First-principles data

At the r2SCAN level, Ga4La2SnZn3 in P-4m2 shows a color coordinate L* of 82, a redness (a*) of 2, a CIELAB yellow-blue coordinate b* of -1 and a C* (CIELAB color) of 2.
According to r2SCAN, CuMg3PdPtY3 in P-6 has a color coordinate L* of 83, a redness (a*) of -2, a CIELAB yellow-blue coordinate b* of 9 and a C* (CIELAB color) of 9.
At the r2SCAN level, Ru3Sc2Sn in Cmmm shows a color coordinate L* of 72, a redness (a*) of -1, a CIELAB yellow-blue coordinate b* of 0.00 and a C* (CIELAB color) of 1.
According to r2SCAN, YMg3Rh4 in P4/mmm has a color coordinate L* of 79, a redness (a*) of -2, a CIELAB yellow-blue coordinate b* of 3 and a C* (CIELAB color) of 4.
According to r²SCAN+rVV10, La4P3Sb in Pmmm has a color coordinate L* of 63, a redness (a*) of 3, a CIELAB yellow-blue coordinate b* of -3 and a C* (CIELAB color) of 5.
At the r2SCAN level, Ag2Ga10Sn in Fmmm shows a color coordinate L* of 95, a redness (a*) of 0.00, a CIELAB yellow-blue coordinate b* of 0.00 and a C* (CIELAB color) of 0.00.
At the r2SCAN level, Ba2Ni3Si5 in Ibam shows a color coordinate L* of 71, a redness (a*) of -1, a CIELAB yellow-blue coordinate b* of 3 and a C* (CIELAB color) of 3.
At the r2SCAN level, CCr2Ru in R3m shows a color coordinate L* of 86, a redness (a*) of 0.00, a CIELAB yellow-blue coordinate b* of 1 and a C* (CIELAB color) of 1.
According to r2SCAN, Hf2InRh3 in P4/mmm has a color coordinate L* of 70, a redness (a*) of 4, a CIELAB yellow-blue coordinate b* of 1 and a C* (CIELAB color) of 4.
At the r2SCAN level, Li3Tl in Fm-3m shows a color coordinate L* of 87, a redness (a*) of 6, a CIELAB yellow-blue coordinate b* of 41 and a C* (CIELAB color) of 42.
At the r2SCAN level, GeLaRh2Sn in P4/nmm shows a color coordinate L* of 75, a redness (a*) of 4, a CIELAB yellow-blue coordinate b* of 5 and a C* (CIELAB color) of 6.
At the r2SCAN level, AlCoNi2 in F-43m shows a color coordinate L* of 80, a redness (a*) of 5, a CIELAB yellow-blue coordinate b* of 4 and a C* (CIELAB color) of 6.